r2SCAN meta-GGA run on CsBrF2 (Pnnm, no. 58), (010) in-plane biaxial strain of +1% finished: volume per atom = 28.1 Å^3/atom
SevenNet-l3i5 (machine-learned potential) run on InNiVBr6 (P312, no. 149) (remark: not the ground state; doubtful: it relaxed to a cell whose proportions differ from the given one's by over 8%) finished: volume per atom = 29.2 Å^3/atom